DFT results

compound	case	method	⟨d(P–Ge)⟩ (defect P, 3 neighbors, 64-site cell, 1 k-point) [Å]
Ge	P–In complex (P_Ge–In_Ge), at the experimental lattice parameters, charge state 0, C_3v symmetry	DFT (PBEsol)	2.389